compound, case, theory, remark, ground-state QTAIM charge of Si [e], q_Bader(Si) with the core hole (hole charge included) [e]
"SiO2 (amorphous, dried, strained and exposed Si, free OH: 1.4/nm²)", "surface Si atom (bonded to 3 O, and to O of the adsorbate; 1.3 Å below the adsorbate-free surface's top heavy atom) beside reacted CO2 (inserted into a surface Si-O bond), coverage 0.69 per nm²", r2SCAN on r2SCAN+rVV10 geometries, "one small patch, and a learned potential made the glass; the surface is metastable, as it has a lower form; other products may be lower", 3.22, 3.48